Computed values

Ga₁₁NiLa (space group C2/m, monoclinic) / r²SCAN / width of hyperbolic range 0.00 eV / mean interband ε2 from 800 to 2500 nm 91